Formula & Space group & Functional & Remark & Formation energy referenced to the P4mm phases of RhPdZnGa and RhPdZnIn [meV per atom] \\
\hline
Rh3Pd3Zn3In2Ga & Cmm2 & LDA & doubtful: it includes the strain energy of another functional's geometry & 18.96 \\